5-layer stack of MoS2 in AbA CaC BcB CaC AcA stacking, sites lettered from the bottom, anions in capitals / optB86b-vdW (remark: not checked against measurements) / ΔV (electrostatic potential averaged over atomic sites, layer 2 − layer 1, counted from the bottom): 66.7 mV / ΔV (electrostatic potential averaged over atomic sites, layer 3 − layer 2, counted from the bottom): 58.5 mV / ΔV (electrostatic potential averaged over atomic sites, layer 4 − layer 3, counted from the bottom): -58.5 mV / ΔV (electrostatic potential averaged over atomic sites, layer 5 − layer 4, counted from the bottom): -9.2 mV
hydroxylated α-Al$_2$O$_3$(0001) termination with 15.3 μ-OH/nm², Ru atom (in C7H9Ru; bonded to 5 C, and to 3 O of the surface) of the adsorbed product of the step O-H* + Ru(EtCp)2 → O-Ru(EtCp)* + EtCpH, coverage 0.73 per nm² / r2SCAN+rVV10 (remark: the product may have lower forms) / smallest bond length d(Ru–C): 2.09 angstrom / distance from Ru to its farthest bonded C neighbor: 2.15 angstrom / shortest Ru(adsorbate)–O(surface) bond length: 2.06 angstrom / length of the longest bond from ruthenium to surface oxygen: 2.25 angstrom / vertical position with respect to the top non-H surface atom prior to adsorption: 1.6 angstrom